Simulation summary

Formula & Symmetry & Method & Plasma frequency [eV] & rms Fermi velocity ⟨v_F²⟩^(1/2) [×10⁵ m/s] & ρλ [×10⁻¹⁶ Ω m²] & Minimum plasma frequency [eV] & Maximum plasma energy ħω_p [eV] & Resistivity–mean free path product along the best axis [×10⁻¹⁶ Ω m²] \\
\hline
GaSb₂O₆ & No. 136 & r2SCAN & 3.02 & 4.88 & 28.7 & 2.96 & 3.04 & 27.9 \\